When La15Ni9O32 [P1] is calculated with r2SCAN+U (remark: the magnetic order is undecided), the maximum on-site magnetic moment is 1.64 μB, the saturation magnetic polarisation J_s is 0.14 T, the spin polarization ratio at the Fermi energy (absolute value) is 95 % and the magnetic energy difference ΔE = E_other − E_FM (lowest-energy other order) is -21 meV per magnetic atom. We ran HSE06 on SnB2O4 [Pbcn] and found that its computed smallest valence-to-conduction band separation at the same k-point is 3.34 eV. When Cu11NiGe4 [P2_1/m, monoclinic] is calculated with HSE06, the formation enthalpy is -0.05 eV atom⁻¹. We ran r2SCAN on the (101) surface of GeSi4C5 [P21] and found that its E_surf is 2.67 J m⁻². When CrRhO3 [R32] is calculated with HSE06, the maximum on-site magnetic moment is 2.45 μB, the saturation magnetic polarisation J_s is 0.00 T and the magnetic energy difference ΔE = E_other − E_FM (lowest-energy other order) is -6 meV per magnetic atom. When NiCoNbTiSi2 [Pmc2_1, orthorhombic] is calculated with r2SCAN, the net spin moment is 0.00 Bohr magnetons per atom. We ran r2SCAN on ZnCdMgAs2 [P3m1, trigonal] and found that its compression modulus is 32 GPa. When the (10-11) facet of CuPt4Ba [P-6m2, hexagonal] is calculated with r2SCAN, the E_surf is 1.47 J m⁻². We ran r2SCAN on the (100) facet of Mo3HfC3 [Pm-3m, cubic] and found that its E_surf is 1.82 J m⁻². When Ag5AlS4 [I-4] is calculated with r2SCAN, the V/N is 19.8 Å³ per atom. When PdCu8O9 [C2/c, monoclinic] is calculated with HSE06, the maximum on-site magnetic moment is 0.71 μB, the saturation magnetic polarisation J_s is 0.00 T and the magnetic energy difference ΔE = E_other − E_FM (lowest-energy other order) is -16 meV per magnetic atom. When 6H-BN is calculated with HSE06, the computed bandgap is 6.57 eV. In the lab, BN (phase not stated) shows a band gap of 6.4 eV (300 K, indirect).